{"compound": "cubic diamond (C)", "system": "hydrogen interstitial, charge 0, spin 1/2, about D3d symmetry, nucleus: C with 4 C at 1.52 to 1.54 Å, 3.68 Å from the atom with the most spin, mean of 6 alike", "method": "r²SCAN on HSE06 geometries", "site spin magnetisation (Voronoi-cell integration) [electrons]": 0.007}
{"compound": "β-Si3N4", "space_group": "P63/m", "system": "C on N's site next to P on Si's site, charge -1, spin 1/2, on the N site with 3 Si at a mean 1.74 Å, about Cs symmetry, nucleus: P with 1 C at 1.71 Å and 3 N at 1.73 to 1.82 Å, part of the defect and with the most spin", "method": "HSE06 hybrid DFT", "remark": "this charge is never the stable one", "site spin magnetisation (Voronoi-cell integration) [electrons]": 0.401, "spin-up minus spin-down s occupation in the atom's PAW sphere [electrons]": 0.127, "local p-channel spin population (PAW-sphere projection) [electrons]": 0.143, "Nd↑ − Nd↓ in the atom's PAW sphere [electrons]": 0.036}